Formula  System  Method  Mean Mo–S bond distance [Å]  Mean Mo–C bond distance [Å]  Intermolecular d_min(S···H) [Å]  Intermolecular d_min(C···H) [Å]  Shortest intermolecular H···H distance [Å]
solid Mo(C5H4tBu)2(S2)  P21/c phase, molecular solid, 4 formula units in each primitive cell  rev-vdW-DF2  2.463  2.328  2.60  2.69  2.17